compound & system & theory & remark & core-level Ga 2p binding-energy shift (relative to its element's mean in the defect-free film) [eV] \\
\hline
low-density amorphous InGaZnO4 (5.53 g/cm³) & Ga atom (neighbours O at 1.83, 1.84 and 1.88 Å; H at 1.65 Å; nearest metal In at 3.02 Å; 1.65 Å from the defect) at an O vacancy holding one H (charge +1; as H on metal; the missing O was bonded to 2 In, 1 Ga and 1 Zn; nearest metals Ga at 1.8 Å, In at 2.2 Å, In at 2.6 Å, Zn at 3.6 Å and Zn at 3.7 Å) & HSE06 ΔSCF on r²SCAN geometries & not checked against measurements; a learned potential made the glass; includes a lasting rearrangement of the glass; without the cell's charged background, about 0.2 eV higher per unit of positive charge & -0.04 \\